Simulation summary

We ran r²SCAN on HSE06 geometries on a substitutional Ni impurity at the Al site in AlN (aluminum nitride) (charge +1, spin 1, about C3v symmetry, nucleus: N with 4 Al at 1.88 to 1.90 Å, 4.78 Å from the atom with the most spin, mean of 6 alike) (remark: may be spin-contaminated; in a test radical the isotropic part was over 25% off the all-electron value) and found that its ¹⁴N Fermi contact hyperfine constant is 0.94 MHz and its nitrogen-14 anisotropic hyperfine parameter (A∥ − a)/2 is 0.45 MHz.